With r²SCAN+rVV10, we obtain for the reaction P=O + HCl → P(Cl)-OH of one molecule with one P=O bond in BPSG with an atomic ratio B:P:Si = 3:2:14 (modeled as Si28B6P4O75) (at one 1.45 Å bond picked as typical, with the attacked P bonded to O at 1.45, O at 1.56, O at 1.56 and O at 1.58 Å, and the double bond's O to 1 P, in the product) (remark: the glass is a bond-switching model) a QTAIM charge of the attacked P center of 3.60 e, a Bader charge of the double-bond O of -1.37 e, a Bader effective charge of the Cl atom originating from the molecule of -0.58 e and a Bader charge of the transferred hydrogen of 0.66 e.